monoclinic HfO2, B_i center, M_tot = 0 μ_B at q = +3, M_tot = 1 μ_B at q = +2, metastable state at q = +3
functional: DFT-HSE06
remark: one charge is never the lowest (negative U); such energies were too low in their lab check
vertical defect-to-conduction-band transition energy, initial charge +2: 3.64 eV

monoclinic Ga2O3, (V_O + H_i) complex, O site surrounded by 3 Ga atoms averaging 1.91 Å away, m_tot(q = +3) = 0 μB, m_tot(q = +2) = 1 μB, q = +3 not in its ground-state configuration
functional: DD-r2SCAN
remark: it has rearranged away from the named sites; one charge is never the lowest (negative U); the pair isn't bound at some charges; such values missed their lab check
vertical defect-to-conduction-band transition energy, initial charge +2: 4.53 eV

monoclinic ZrO2 (P21/c), Os on Zr's site, net spin 1 μB at charge +3 and 2 μB at charge +2
functional: HISS
remark: the host also self-traps holes; such values missed their lab check
vertical optical ionization energy, hole to the valence band, initial charge state +3: 1.83 eV

diamond cubic Si (Fd-3m), Te on Si's site next to a vacancy of Si, net spin 1 μB at charge -1 and 0 μB at charge -2
functional: DD-r2SCAN
remark: it has rearranged away from the named sites; such values missed their lab check
vertical defect-to-conduction-band transition energy, initial charge -2: 0.38 eV
photon energy of vertical emission on hole capture at charge -2, if radiative: 0.76 eV

wurtzite GaN, Ir_i center, net spin moment: 1 μB for charge 0, 0 μB for charge -1
functional: DFT-HSE06
remark: such energies were too low in their lab check
vertical defect-to-conduction-band transition energy, initial charge -1: 1.21 eV
photon energy of vertical emission on hole capture at charge -1, if radiative: 2.00 eV
vertical optical ionization energy, hole to the valence band, initial charge state 0: 3.17 eV

beta-N4Si3, Ir_Si center, net spin moment: 1 μB for charge -4, 0 μB for charge -5
functional: DD-r2SCAN
remark: an unsure charge correction; such values missed their lab check
vertical defect-to-conduction-band transition energy, initial charge -5: 1.64 eV
photon energy of vertical emission on hole capture at charge -5, if radiative: 5.31 eV

4H-CSi, F_C center, C site with quasi-cubic stacking, spin magnetic moments of 1 μB in the 0 charge state and 0 μB in the -1 charge state, with the -1 state in a metastable atomic configuration
functional: DD-r2SCAN
remark: such values missed their lab check
vertical defect-to-conduction-band transition energy, initial charge -1: 0.76 eV
photon energy of vertical emission on hole capture at charge -1, if radiative: 2.74 eV

GaInO4Zn (P2/m), (Li_Zn + V_O) complex, cation-ordered structure, O site coordinated by 3 In + 1 Zn (mean distance 2.12 Å), total magnetic moment 1 μB for q = 0 and 0 μB for q = -1
functional: DD-r2SCAN
remark: one charge is never the lowest (negative U); such values missed their lab check
vertical defect-to-conduction-band transition energy, initial charge -1: 1.62 eV
photon energy of vertical emission on hole capture at charge -1, if radiative: 2.46 eV

alpha-quartz SiO2 (P3221), interstitial Fe, net spin 3 μB at charge -1 and 2 μB at charge -2, in a metastable form at charge -1
functional: DFT-r2SCAN
remark: such energies were too low in their lab check
vertical defect-to-conduction-band transition energy, initial charge -2: 2.41 eV
photon energy of vertical emission on hole capture at charge -2, if radiative: 4.20 eV